{"formula": "ZrSi₂", "sg": "Cmcm", "measured": "formation enthalpy = -159 kJ/mol (C49, 298 K)", "xc": "r²SCAN+rVV10 on rescaled r²SCAN geometries", "formation energy [eV per atom]": -0.7}
{"formula": "a-In–Ga–Zn–O with cation ratio In:Ga:Zn = 2:1:3", "case": "Zn atom (neighbours O at 1.91, 1.94, 2.00 and 2.03 Å; nearest metal Ga at 2.90 Å; 2.27 Å from the defect) at an O vacancy (charge +2; the missing O was bonded to 1 In and 2 Zn; nearest metals Zn at 2.2 Å, Zn at 2.3 Å, In at 2.4 Å, Zn at 3.1 Å and In at 3.1 Å)", "xc": "LAK on r²SCAN geometries", "remark": "such values missed their lab check; a learned potential made the glass", "quadrupole coupling C_Q of ⁶⁷Zn [MHz]": 36.0, "field-gradient asymmetry η": 0.47}